Simulation summary

Q: What does MACE-MPA-0 (machine-learned potential) give for MgSnCdZnO4 (space group Pmmm, orthorhombic) (remark: doubtful: the cell and its end members may not have kept one structure)?
A: The enthalpy of mixing ΔH_mix from the P4/mmm end members Mg2CdZnO4 and Sn2CdZnO4 is 51.27 meV per atom.